First-principles data

## RbCa2Cl5 (Immm)
BLYP+D3(BJ) results
theoretical band gap: 4.89 eV